First-principles data

isolated neutral Ca–Mo atom pair, lowest electronic state found, relative to the separated-atom limit
functional: scalar-relativistic CCSD(T)
remark: not checked against measurements; less sure, as one determinant describes the pair poorly
interaction energy (1.8 Å apart): 4.216 eV
interaction energy (2 Å apart): 2.490 eV
interaction energy (2.2 Å apart): 1.507 eV

water-solvated [Hf(HO₂)₂(OH)₂(H₂O)₂] complex, distorted pentagonal bipyramidal, singlet, ligand bound by 2 O and 1 OH, protonated at O and coordinated O; ligand, in any protonation state: peroxide
functional: B3LYP-D4/C-PCM with no outer waters
highest harmonic wavenumber: 3843 cm-1

monolayer h-BN, etch step F2(g) → F (near the surface, with no covalent bond to it) + F (on 1 B) (F2 breaking its F-F bond), 1.35 nm² cell
functional: RPBE//r2SCAN+rVV10
remark: not checked against measurements; a spin crossing wasn't calculated; a structure isn't fully relaxed
reverse barrier: 0.20 eV

bare (0001)-oriented ruthenium surface, surface Ru atom (bonded to 9 Ru, and to N of the adsorbate; 0.1 Å above the adsorbate-free surface's top heavy atom) beside intact adsorbed NH3, at a coverage of 0.99/nm²
functional: r2SCAN+rVV10
shortest bond length Ru-Ru: 2.62 Å
longest bond length Ru-Ru: 2.73 Å
bond length Ru-N (to the adsorbate): 2.20 Å

a-SiCN:H with 39 at.% H (modeled as Si₃₆N₂₂C₂₈H₅₄), one CO2 molecule, at the bottleneck in one periodic cell, closest contact 2.02 Å between C of the gas and H of the glass, opening centred 1.9 Å from the nearest atom of the undisturbed structure
functional: r2SCAN+rVV10
remark: the glass is a bond-switching model; for the intact gas, which may also react with the glass
length of the hop over the barrier: 2.5 Å
largest net move of an atom of the glass in the hop over the barrier: 1.0 Å
barrier of that single hop from its shallower side (at coarser settings): 0.08 eV
barrier of that single hop from its deeper side (at coarser settings): 0.21 eV

gas-phase ion-pair formation e⁻ + AlMe2(AsH3) → AlMe2⁻ + AsH3⁺ + e⁻
functional: r2SCAN-D4//ωB97X-D3(BJ)
remark: not checked against measurements
thermochemical threshold energy at 0 K: 9.37 eV

isolated Co adatom on single-layer WS₂, without surface reaction
functional: DFT-PBEsol
remark: the same calculation in r2SCAN+rVV10 missed its lab check
binding energy against the free atom (positive if bound): 3.17 eV

ZrN in Fm3̄m, isolated 0.4 nm thick (111) slab, 3-atomic-layer slab with two Zr-terminated surfaces
functional: RPBE on rescaled r2SCAN geometries
remark: not checked against measurements
excess energy over the bulk crystal (0 K, surplus atoms referred to Zr metal): 0.611 eV/atom
excess energy per nominal surface area (0 K, surplus atoms referred to Zr metal): 1.59 J/m²

amorphous mixed oxide of indium, gallium and zinc in the atomic proportions 5:1:6, O atom (bonded to 2 In and 2 Zn; 3.60 Å from the defect) at interstitial H (charge +1; as a hydroxyl; nearest metals Zn at 2.2 Å, Zn at 2.5 Å, In at 2.6 Å, In at 2.7 Å and Ga at 2.9 Å)
functional: DFT (r2SCAN)
remark: not checked against measurements; a learned potential made the glass; without the cell's charged background, about 0.2 eV higher per unit of positive charge; with the core hole its sign may differ
initial-state O 1s binding-energy shift (relative to its element's mean in the defect-free film): 0.11 eV
initial-state O 1s binding-energy shift (relative to the same atom without the defect): 0.26 eV

amorphous indium gallium oxide with an atomic In:Ga ratio of 1:1, In atom (bonded to 5 O and 1 H; to 5 O without the defect; 1.98 Å from the defect) at interstitial H (charge -1; as H on metal; nearest metals In at 1.7 Å, In at 2.0 Å, Ga at 3.2 Å, Ga at 3.5 Å and In at 3.5 Å)
functional: DFT (r2SCAN)
remark: such values missed their lab check, which had only other elements; a learned potential made the glass; usually not the lowest form at this charge; includes a lasting rearrangement of the glass
quadrupole coupling C_Q of ¹¹⁵In: -197 MHz
field-gradient asymmetry η: 0.56

parallel bilayer of MoSe2 on WSe2 in AbA AbA stacking, atomic planes listed from the bottom, A/B/C for anions, layers strained to share one in-plane unit cell
functional: rev-vdW-DF2
remark: not checked against measurements; sensitive to the choice of valence shells
energy relative to AbA BcB stacking: 75.24 meV per unit cell
interlayer spacing between the facing atomic planes: 3.792 Å

polar orthorhombic (Pca21) ZrO2 with Si on 3.12% of the cation sites and uncompensated vacancies on 1.56% of the O sites, stress-free, one quasi-random Zr31SiO63 cell, uniform polarization reversal with oxygen crossing the cation planes, through Pbcm
functional: DFT (LDA)
remark: not checked against measurements
switching barrier: 131.3 meV per formula unit
energy of the reversed state relative to the start, with the dopants left in place: 21.2 meV per formula unit
spontaneous polarization (half the charge switched along c): 69.9 μC/cm²

CHCHCHCHCC* + O* → CCHCHCHCC* + OH* on Mo(111)
functional: rev-vdW-DF2
remark: this method missed its lab check
activation barrier from the separately adsorbed reactants: 0.63 eV

formation of Al* and I* from AlI* on an Al₃Ta(110) slab with Al termination
functional: harmonic transition-state theory on r2SCAN+rVV10//rev-vdW-DF2
remark: the same calculation in rev-vdW-DF2 missed its lab check on barriers; the saddle has no imaginary mode on a rigid slab
log10 of the backward rate constant in s⁻¹ (300 °C, per site at unit coverages): 8.6
log10 of the reaction probability per collision from the gas (300 °C): 0.0

α-Al₂O₃ in R3̄c, Ca replacing Al, q = -1, defect density 1×10²⁰ cm⁻³, without phonon-carrier scattering, orientational average
functional: HSE06 (partly with r2SCAN force constants) + T-matrix and Boltzmann transport
remark: the same calculation in r2SCAN missed its lab check on dopants that give free carriers; the defect's scattering is probably a little low
lattice thermal conductivity at 300 K (free paths limited by boundaries to 20 nm): 10.9 W/(m K)
lattice thermal conductivity at 300 K (free paths limited by boundaries to 100 nm): 17.3 W/(m K)
lattice thermal conductivity at 300 K (free paths limited by boundaries to 1000 nm): 25.3 W/(m K)

monoclinic HfO2 in P21/c, C on O's site next to Si on Hf's site, in its lowest form at each charge
functional: hybrid DFT (HSE06)
remark: not checked against measurements
transition level above valence band (+3/+2): 2.67 eV
pressure coefficient of the transition level's height above the valence band (+3/+2): -18 meV/GPa
pressure coefficient of the transition level's depth below the conduction band (+3/+2): 19 meV/GPa